Calculated properties

Ti3Hf2C2N3 [Imm2]; MACE-MPA-0 (machine-learned potential); atomic volume 10.7 A^3/atom
O5TaV [P2_1/m], +2.4% biaxial strain in (001), no Poisson relaxation; PBEsol; ⟨dNN⟩ 1.800 angstrom; shortest bond length from V to its first coordination sphere 1.587 angstrom; maximum distance from V to its first-shell neighbors 1.985 angstrom
GeSi [C2/m], +0.75% (100) biaxial strain; GFN1-xTB (tight binding); computed minimum direct energy gap 0.560 eV
BaILuO2 [Cmcm], in the unit cell of BaBiO2I; SevenNet-0 (machine-learned potential) (remark: without LO-TO splitting); highest Γ-point phonon frequency 573 cm-1